First-principles data

- gas-phase dissociative ionization e⁻ + Si(vinyl)Cl → Si(vinyl)⁺ + Cl + 2 e⁻: B2GP-PLYP-D3(BJ)//ωB97X-D3(BJ) (remark: not checked against measurements) minimum energy thermochemically required for the reaction at 0 K 11.24 eV
- the reaction CHNH2* → NH2* + CH* on Si-terminated C54-TiSi2(111): harmonic transition-state theory on r²SCAN+rVV10//rev-vdW-DF2 (remark: the same calculation in rev-vdW-DF2 missed its lab check on barriers) log10 of the forward rate constant in s⁻¹ at 200 °C 2.0, log10 of the forward rate constant in s⁻¹ at 300 °C 3.9, log10 of the forward rate constant in s⁻¹ at 400 °C 5.3, log10 of the backward rate constant in site⁻¹ s⁻¹ at 300 °C and unit coverages -5.4
- monolayer MoS2 + 11.5 O/nm² adsorbed, reaction H2O(g) → O(surface) + H2(g), 1.40 nm² cell: rev-vdW-DF2//r²SCAN+rVV10 (remark: not checked against measurements; a rebuilt layer, which a real surface needn't reach) mean differential reaction energy over the range from zero to this coverage 1.22 eV
- individual Pt atom on a free-standing 1H-TaS2 monolayer in which O occupies one S site of the upper S plane, at the transition state for passing through: rev-vdW-DF2 E_def of the sheet 4.60 eV
- reaction 7/4 TiI4(g) + 1/2 Si2Cl6(g) + 7/2 H2(g) → TiSi(s) + 3/4 TiCl4(g) + 7 HI(g): RPBE//rev-vdW-DF2 (remark: this method missed its lab check, putting depositions too far uphill) reaction energy (electronic) 4.66 eV, Gibbs free energy change at 200 °C for gaseous reactants and products each at 1 bar 3.05 eV, Gibbs free energy change at 300 °C for gaseous reactants and products each at 1 bar 2.76 eV, Gibbs free energy change at 400 °C for gaseous reactants and products each at 1 bar 2.47 eV
- an isolated pair of neutral V and Ge atoms, lowest electronic state found, spin-unrestricted: scalar-relativistic r²SCAN total spin squared ⟨S²⟩ at an interatomic distance of 1.2 Å 3.79, total spin squared ⟨S²⟩ at an interatomic distance of 1.3 Å 3.80, total spin squared ⟨S²⟩ at an interatomic distance of 1.4 Å 3.80, total spin squared ⟨S²⟩ at an interatomic distance of 1.5 Å 3.80, total spin squared ⟨S²⟩ at an interatomic distance of 1.6 Å 3.82, total spin squared ⟨S²⟩ at an interatomic distance of 1.8 Å 3.97
- bixbyite indium oxide [Ia-3], Pd-on-In substitution, S6-symmetric In site, charge +1, no free-carrier scattering: PBEsol (partly with r²SCAN force constants) + T-matrix and Boltzmann transport (remark: the same calculation in r2SCAN missed its lab check on dopants that give free carriers; the defect's scattering is probably a little low) defect density threshold for 10% suppression of κ_ph at T = 300 K 2.1e+20 cm⁻³
- amorphous In-Ga-Zn oxide (In:Ga:Zn = 1:1:2), Zn atom (bonded to 4 O; 3.82 Å from the defect) at an O vacancy holding one H (charge +1; as H on metal; the missing O was bonded to 1 In and 3 Zn; nearest metals Zn at 1.8 Å, In at 2.1 Å, Zn at 2.3 Å, Zn at 2.5 Å and Zn at 3.6 Å): r2SCAN (remark: such values missed their lab check; a learned potential made the glass) ⁶⁷Zn quadrupole coupling constant (C_Q) 25.9 MHz, asymmetry parameter of the nuclear quadrupole interaction 0.71
- gaseous SeI2, name: selenium diiodide: ωB97X-D3(BJ) Se–I distance (center to ligand) 2.475 Å, angle I-Se-I 101 degrees
- fluorinated β-Ga2O3(010), with 11.6 F per nm², reaction Ga* + CO(g) → Ga(CO)* at a top Ga atom (originally bonded to 3 F and 2 O), 1.37 nm² cell: HSE06-D3(BJ)//r²SCAN+rVV10 (remark: not checked against measurements; the surface is metastable, as it has a lower form) ligand uptake energy (negative = exothermic) -0.75 eV
- atomic N adsorbed on α-quartz SiO2(0001) with 9.7 geminal silanols per nm², coverage 0.70 per nm²: ωB97M-V//r²SCAN+rVV10 (remark: the same calculation in r2SCAN+rVV10 missed its lab check; at best metastable, as a reacted form is lower in r2SCAN+rVV10) energy of adsorption, negative when adsorption is favorable -0.10 eV, adsorption energy referenced to half a gas-phase N2 molecule 4.91 eV
- C54 TiSi2(001)/Ti-terminated TiN(111) coincidence interface containing interstitial C, one solute atom per 1.38 nm², matched at 7:19 surface cells, rotated by 4.2°, TiN strained by -3.1% and -3.6%, with a the shortest axis and c the longest: r2SCAN (remark: not checked against measurements; an idealized interface, with no sites tried inside the TiN; may not be fully relaxed; the host has moments that may be an artifact; the interface was relaxed in a higher electronic state) most negative segregation energy from an interstitial site in bulk TiSi2 (negative if segregation is favoured) -2.46 eV
- Sr + I system (two neutral atoms in free space), lowest electronic state found, relative to the separate atoms: scalar-relativistic PBE0 (remark: not checked against measurements) interatomic potential energy U(r) at r = 0.8 Å 613.1 eV, interatomic potential energy U(r) at r = 0.9 Å 390.2 eV, interatomic potential energy U(r) at r = 1 Å 260.3 eV, interatomic potential energy U(r) at r = 1.1 Å 179.3 eV, interatomic potential energy U(r) at r = 1.2 Å 125.0 eV, interatomic potential energy U(r) at r = 1.3 Å 87.95 eV
- reaction Al(hfac)I2* → Al(hfac)I* + I* on Al-terminated θ-CuAl2(001), hfac: hexafluoroacetylacetonate: harmonic transition-state theory on optB88-vdW//rev-vdW-DF2 (remark: the same calculation in rev-vdW-DF2 missed its lab check on barriers; an adsorbate has partly split; an earlier saddle may be higher) log10 of the forward rate constant in s⁻¹ at 200 °C 12.4, log10 of the forward rate constant in s⁻¹ at 300 °C 12.3, log10 of the forward rate constant in s⁻¹ at 400 °C 12.3
- OH-terminated amorphous Al2O3 (7.2 OH nm⁻²), reaction [C6H5S]* + Mo(CO)6 → [C6H5S]Mo(CO)5* + CO at a full inhibitor layer of benzenethiol (bound by PhSH + OH* → C6H5S* + H2O; 2.7 per nm²), less one molecule per cell,, 1.11 nm² cell, gas at 10 Pa: transition-state theory on ωB97M-V//r²SCAN+rVV10 (remark: not checked against measurements; one patch of a glass that a learned potential made; the slab has a lower form; with estimated vibrations) log10 of the site-normalized net reaction rate in s⁻¹ at 150 °C, with competing channels neglected -4.4, log10 of the site-normalized net reaction rate in s⁻¹ at 250 °C, with competing channels neglected -3.7, log10 of the site-normalized net reaction rate in s⁻¹ at 350 °C, with competing channels neglected -3.2
- Si–Si bond rupture in aqueous medium with HF as the etching species (silicon represented by the cluster Si(SiH3)F2–SiH3), 4 further explicit waters, etchant at 1 mol/L, associative path: ωB97M-V/C-PCM//B3LYP-D4 (remark: this method missed its lab check) relative Gibbs energy of the pre-reactive complex (25 °C, separated reactants as zero) 30.0 kJ mol⁻¹, Gibbs free energy of the first transition state (Si-F bond formation and H transfer) relative to the separated reactants at 25 °C 33.5 kJ mol⁻¹, Gibbs energy of the addition intermediate at 25 °C measured from the isolated reactants 29.6 kJ mol⁻¹, free energy of the second transition state (Si–Si bond breaking, 2 hydrogen transfers) with respect to the isolated reactants at 25 °C 73.7 kJ mol⁻¹, product-complex free energy at 25 °C, referenced to the free reactants -91.3 kJ mol⁻¹
- hydroxylated monoclinic HfO2(-111) surface (2.3 terminal OH/nm², 2.3 bridging OH/nm²), O atom (bonded to C and Si, and to Hf of the surface; one of 2 alike) of intact adsorbed Si(nPr)(OMe)3, coverage 0.76 per nm²: HSE06 ΔSCF on r²SCAN+rVV10 geometries (remark: its lab check passed, but had no case like this) O 1s XPS binding energy referred to the vacuum level of the surface before adsorption and calibrated to a single measured peak 536.99 eV, ΔBE(O 1s) vs. the substrate peak 1.80 eV
- bare TiN(100), C atom (bonded to 2 H, C and Ga) of intact adsorbed GaEt3, coverage 0.86 per nm²: r²SCAN ΔSCF on r²SCAN+rVV10 geometries (remark: not checked against measurements) initial-state part of the C 1s shift (relative to C bonded to 2 H, C and Ga in gaseous GaEt3, after adding the adsorbate-free surface's work function) -0.21 eV
- intermediate in the gas-phase exchange of ligands between TiI4 and BCl3 to give TiClI3 and BCl2I, singlet, with both the old and the new bonds: ωB97X-D3(BJ) Ti-I internuclear distance for the bond broken in going from reactants to products 2.70 Å, Ti-I Mayer bond order (bond broken by the reaction) 0.82, B-Cl internuclear distance for the bond broken in going from reactants to products 1.91 Å, B-Cl Mayer bond order (bond broken by the reaction) 0.85, distance between the Ti and Cl atoms that become bonded in the reaction 2.49 Å, Mayer bond order (MBO) of the Ti–Cl bond created during the reaction 0.59
- normal spinel magnesium aluminate, Fe-on-Al substitution: DD-RSH-CAM (remark: a further charge may be stable; this method missed its lab check) highest stable defect charge state 2 e, lowest thermodynamically stable charge state -1 e
- uncharged aqueous species [Ga(C2O4)(OH)(H2O)3], octahedral, singlet, ligand bound by 2 carboxyl O; ligand, in any protonation state: oxalate: ωB97M-V/SMD//B3LYP-D4 with no outer waters min. Wiberg BO for Ga–O(carboxyl) 0.42, highest WBI among the bonds from Ga to the ligand's carboxyl O atoms 0.43, gallium–hydroxo Wiberg bond order (WBO) 0.67, WBI_min(Ga–OH2) 0.32, max. WBI(Ga–OH2) 0.33
- amorphous indium gallium zinc oxide with an atomic ratio of In:Ga:Zn = 4:1:1, O atom (bonded to 1 In and 2 Ga; 3.27 Å from the defect) at interstitial H (charge -1; as a hydroxyl; nearest metals Zn at 2.5 Å, In at 2.8 Å, In at 2.8 Å, Ga at 3.0 Å and Ga at 3.1 Å): HSE06 on r²SCAN geometries (remark: such values missed their lab check; a learned potential made the glass; it may ionize in a larger cell; metals trap two of the electrons, and in HSE06 such forms are almost never as stable as charge +1) C_Q (e²qQ/h) of ¹⁷O 5.90 MHz
- cobalt monosilicide [P213], 0.2 at.% excess Si: r²SCAN + transition-state theory with r²SCAN vibrations (remark: this method missed its lab check on diffusion in compounds; a lower path may exist) diffusion activation energy Q at 300 °C for net transport of entire formula units (not tracer diffusion) 3.33 eV, log10[D_f.u. (cm² s⁻¹)] for net mass transport of complete formula units, not tracer diffusion, at 100 °C -47.0, log10[D_f.u. (cm² s⁻¹)] for net mass transport of complete formula units, not tracer diffusion, at 300 °C -31.3, log10[D_f.u. (cm² s⁻¹)] for net mass transport of complete formula units, not tracer diffusion, at 400 °C -27.0, pre-exponential factor of the net-transport (non-tracer) diffusion coefficient of whole formula units 0.01 cm²/s, V_a of D_f.u. (net-transport diffusivity of whole formula units, not tracer) 0.58 atomic volumes
- reaction Rh(acac)(cod)(g) + 1/18 (CH3)3CNH2(g) → Rh(s) + 25/18 CH3CCH(g) + CH2CO(g) + 3 C2H4(g) + 1/18 HCN(g) + CO(g), acac: acetylacetonate, cod: 1,5-cyclooctadiene: r²SCAN+rVV10//rev-vdW-DF2 (remark: this method missed its lab check, putting depositions too far uphill) reaction energy (electronic) 7.46 eV, Gibbs free energy change at 200 °C for gaseous reactants and products each at 1 bar 2.29 eV, Gibbs free energy change at 300 °C for gaseous reactants and products each at 1 bar 1.33 eV, Gibbs free energy change at 400 °C for gaseous reactants and products each at 1 bar 0.38 eV
- silicon, Ir at a substitutional site, charge 0, spin 1/2, about C3v symmetry, nucleus: Ir with 4 Si at 2.31 to 2.34 Å, part of the defect and with the most spin: HSE06 (remark: transition-metal guests' couplings missed their lab check; much of the isotropic part may be the PAW potential's error; the PAW potential made test molecules' isotropic parts too large; the orbital term is left out, and may be large; the isotropic part lacks core polarization; in a test radical the isotropic part was over 25% off the all-electron value) isotropic ¹⁹³Ir hyperfine coupling a -14.9 MHz
- Ru [P63/mmc], Se on Ru's site at the top of the slip by 1/3[1-100] on (0001): RPBE on r²SCAN geometries (remark: not checked against measurements; the reference site may not be converged) segregation energy at the site closest to the fault plane (negative = bound) -0.793 eV
- gas-phase dissociation Ge(OH)(dmamp) → Ge(dmamp) + OH, dmamp: 1-dimethylamino-2-methyl-2-propoxo: r²SCAN-D4//ωB97X-D3(BJ) (remark: not checked against measurements) bond dissociation energy (BDE) at 0 K 4.32 eV
- hydrolytic Hf–N bond cleavage with H3O⁺ in acidic aqueous solution (oxidised hafnium nitride surface modelled as a Hf(OH)3-NHHf(OH)3 cluster), 3 further explicit waters, etchant at 1 mol/L, hydrolysis: ωB97M-V/SMD//B3LYP-D4 (remark: this method missed its lab check; no saddle was found, so a constrained structure stands in for it; includes the metal's uptake of water; the metal may hold too few waters; forms with a further bridge, which can be much lower, were left out) ΔG_TS relative to the free reactants for Hf–N bond scission at 25 °C -117.4 kJ mol⁻¹
- the CsCl-type RuAl(110) / 7.9 O atoms per nm² / CsCl-type RuAl(110) junction, listed from the bottom up, close-packed rows parallel: r²SCAN + Landauer transport (remark: this method missed its lab check on sharp joins of pure metals; an idealized interface) spin-up resistance-area product 4.07 fΩ m², AR_↓ 4.18 fΩ m²
- formation of CH3COOH and SnH3(OGeH3) from CH3C(O)OOH and SnH3(GeH3) in aqueous solution, undissociated molecules at 1 mol/L in pure water, no explicit solvent: DLPNO-CCSD(T)/CBS//B3LYP-D4 plus ωB97M-V/SMD solvation (remark: checked against only a few measurements) free energy of reaction ΔG_r (T = 25 °C) -342.5 kJ mol⁻¹
- amorphous Si3N4 with 4.3 NH2 and 4.3 NH per nm², O atom (in C5HF6O2, which has no bond to the surface; bonded to C; accepting an H bond from N; one of 2 alike) of reacted hexafluoroacetylacetone (enol) (split into C5HF6O2 (with no bond to the surface) and H (on N)), coverage 0.86 per nm²: PBEsol ΔSCF on r²SCAN+rVV10 geometries (remark: not checked against measurements; one small patch, and a learned potential made the glass; the surface is metastable, as it has a lower form; other products may be lower) core-level O 1s binding-energy shift (relative to O bonded to C in gaseous Hhfac) -3.67 eV
- Al2O3 on GaN(0001), O atom (bonded to 3 Al at 1.84 to 1.90 Å; 4.2 Å from the defect's centre; 5.3 Å into the amorphous Al2O3 from the interface at the N face (000-1) of GaN) at an O vacancy (charge +2; 4.8 Å into the amorphous Al2O3 from the interface at the Ga face (0001) of GaN) in a stack: PBEsol ΔSCF on HSE06 geometries (remark: atoms' shifts narrowly missed their lab check; one small model of the interface; the glass has partly ordered; includes a wider rearrangement of the stack) change in the same atom's O 1s binding energy on introducing the defect 1.00 eV, initial-state contribution to the O 1s core-level shift relative to the same atom without the defect 0.98 eV, screening part of the defect-induced O 1s core-level shift (same atom, with vs. without the defect) 0.02 eV